Simulation summary

formula & space group & theory & average DOS within approximately ±0.2 eV of the Fermi level [states/eV per atom] & avg. Fermi velocity v$_{F}$ [10⁵ m/s] & spin polarization near E$_{F}$ [%] & highest spin magnetic moment among all atomic sites [μ_B] \\
\hline
hexagonal ErP$_{2}$ & P6/mmm, hexagonal & LAK & 0.868 & 4.296 & -57.18 & 2.707 \\